Calculated properties

Compound; Space group; Case; Functional; Remark; Result
La in place of Hf at the head-to-tail 90° domain wall on (011) in polar orthorhombic (Pca21) HfO2; -; a twin that exchanges b and c, by the operation (a,c,b), charge -1, defect at (0.5, 0.5, 0) of the non-polar parent's cell, one defect per 74 Å² of wall, wall moving with oxygen staying in its cation tetrahedron; r²SCAN on r²SCAN+rVV10 geometries; not checked against measurements; barrier for the same area of wall without the defect 0.064 eV
a-InGaZnO4 obtained at a quenching rate of 3 K ps⁻¹; -; O atom (bonded to 3 In and 1 Zn at 2.05 to 2.15 Å), melt-quench model no. 8, without defects; HSE06 on r²SCAN geometries; "such values missed their lab check; a learned potential made the glass"; quadrupole coupling C_Q of ¹⁷O -2.85 MHz
MoO2(C2H4)Cl_ads on molybdenum (110); -; -; rev-vdW-DF2; this method missed its lab check; formation energy (against Mo(s), CH4(g), HCl(g), H2O(g) and H2(g)) -2.97 eV
t-HfO2 (001) slab in vacuum (P42/nmc, 2 cation layers); -; 2 adsorbed H2O per face per 25 Å² surface unit cell, indices based on a 3.6 × 3.6 × 5.2 Å unit cell; r²SCAN+rVV10; "not checked against measurements; the film left that phase as it relaxed, and what it became depends on the search; sensitive to the arrangement of H"; magnitude of the difference between its faces' vacuum levels 0.01 eV
clean Ru(0001); -; "reaction Ru(EtCp)2 → C14H17Ru* + H* (by C-H scission; Ru(EtCp)2 = bis(ethylcyclopentadienyl)ruthenium) at a full inhibitor layer of iodoethane (bound by EtI → C2H4* + I* + ½ H2; 2.5 per nm²), at a gas pressure of 10 Pa, in a 1.57 nm² simulation cell"; transition-state theory on optB88-vdW//r²SCAN+rVV10; "not checked against measurements; the inhibitors move aside, over an unknown barrier; with estimated vibrations"; "Arrhenius activation energy of the reaction from the adsorbed state (250 °C) 1.18 eV; log10 of the rate constant of the reaction from the adsorbed state in s⁻¹ (250 °C) 1.5; log10 of the reverse rate constant in s⁻¹ (250 °C) 8.8; log10 of the reaction probability per collision (250 °C) -7.7"
the reaction SiOC(CH3)(CHC(CH3)(O))* → acac* + Si* on Ni/Si-terminated NiSi(111); -; acac: acetylacetonate; harmonic transition-state theory on RPBE//rev-vdW-DF2; "the surface itself rearranges; the barrier may be too low, as DFT didn't follow the whole path"; "log10 of the forward rate constant in s⁻¹ (200 °C) 5.3; log10 of the forward rate constant in s⁻¹ (300 °C) 6.6; log10 of the forward rate constant in s⁻¹ (400 °C) 7.5; log10 of the backward rate constant in s⁻¹ (300 °C, per site at unit coverages) 4.0"
Ruddlesden-Popper-type Sr3Ti2O7; -; (001) film, +0.5% epitaxial strain, I4/mmm structure; r²SCAN+rVV10; not checked against measurements; "mean bond length of Sr 2.693 Å; shortest bond of Sr 2.469 Å; effective coordination number of Sr 9.7; largest displacement of Sr from its ideal site 0.01 Å; mean bond length of Ti 1.957 Å; shortest bond of Ti 1.946 Å"
orthorhombic RhSi; #62; (0 0 1) surface plane, outer planes as cut: Si/Si/Rh/Rh at depths of 0.0/0.7/1.7/2.3 Å, axes: 5.6 × 3.1 × 6.4 Å; rev-vdW-DF2; not checked against measurements; "surface energy (at mid-range chemical potentials) 2.3 J/m²; surface energy (Si-poor limit) 2.7 J/m²; surface energy (Si-rich limit) 1.8 J/m²"
clean TiN(100) versus amorphous SiO2 with a surface OH density of 4.1 per nm²; -; "initial uptake of MoCl5 after the inhibitor acetylacetone (enol) (100 Pa; a layer with a one-molecule gap in each cell wherever it stays), p_precursor = 10 Pa"; transition-state theory on r²SCAN+rVV10 (no better than guessing on published processes); "this method missed its lab check on sticking probabilities; first steps on ideal surfaces, not a film's selectivity; one patch of a glass that a learned potential made; the slab has a lower form; this approach missed its lab check on selectivity; uptake on SiO2 may be too low; uptake on TiN(100) may be too high"; "log10 of the uptake rate on TiN(100) over that on SiO2 (250 °C) 1.0; log10 of the uptake rate on TiN(100) over that on SiO2 (400 °C) 1.8; log10 of the uptake rate on TiN(100) over that on SiO2 (550 °C) 2.2"
Ge; -; interstitial boron atom, minimum-energy geometry along the jump path; HSE; "a rival form or path lies close; the same calculation in r2SCAN missed its lab check"; "relaxation volume (charge +1, Fermi level at the valence band top) 18.2 Å³; relaxation volume (charge +1, Fermi level at the conduction band bottom) 26.3 Å³"
rutile (TiO2); -; zirconium incorporated on the titanium sublattice; r²SCAN; -; Bader charge of the Zr atom (defect charge 0) 2.70 e
the reaction ring-C6* → chain-C6* on Al-terminated γ-TiAl(110); -; chain-C6: a chain of bare carbon atoms, ring-C6: a ring of bare carbon atoms; optB88-vdW//rev-vdW-DF2; "the same calculation in rev-vdW-DF2 missed its lab check; the surface itself rearranges"; activation barrier from the adsorbed reactant 0.49 eV
gaseous SiMe3(NHSiMe3); -; name: hexamethyldisilazane (HMDS); ωB97M-V//ωB97X-D3(BJ); not checked against measurements; "vertical ionization energy 8.75 eV; adiabatic ionization energy 8.27 eV"
SiBr3N(CH3)2 adsorbed on the Si-terminated Mo5Si3(110) surface; -; -; RPBE//rev-vdW-DF2; the same calculation in rev-vdW-DF2 missed its lab check; "adsorption energy (negative if bound) 0.36 eV; formation energy (against CH4(g), NH3(g), SiH4(g), HBr(g) and H2(g)) 0.29 eV"
clean RuAl(110); -; Cl atom (bonded to W, and to Al and 2 Ru of the surface) of intact adsorbed WCl6, adsorption density 1.00 nm⁻²; r²SCAN ΔSCF on r²SCAN+rVV10 geometries; "not checked against measurements; at best metastable, as a reacted form is lower"; "core-level Cl 2p3/2 binding-energy shift (relative to Cl bonded to W in gaseous WCl6, after adding the adsorbate-free surface's work function) -1.53 eV; initial-state part of the Cl 2p3/2 shift (relative to Cl bonded to W in gaseous WCl6, after adding the adsorbate-free surface's work function) 0.71 eV; final-state (screening) part of the Cl 2p3/2 shift (relative to Cl bonded to W in gaseous WCl6, after adding the adsorbate-free surface's work function) -2.24 eV"
gaseous GeMe3(OCH2CF3)⁻; -; doublet, anion of: trimethyl(2,2,2-trifluoroethoxy)germane; ωB97X-D3(BJ); the ion is at best metastable; "Hirshfeld charge on the Ge atom 0.22 e; least positive Hirshfeld charge on one methyl ligand -0.27 e; most positive Hirshfeld charge on one methyl ligand -0.20 e; Hirshfeld charge on the 2,2,2-trifluoroethoxo ligand -0.54 e; Hirshfeld spin population on the Ge atom 0.53; lowest Hirshfeld spin population on one methyl ligand 0.03"